Simulation summary

compound	system	method	VBM depth below vacuum [eV]
CuPt-type In₀.₅Al₀.₅P(112̄0)	6.1 Å thick film	PBE+D3(BJ)	5.45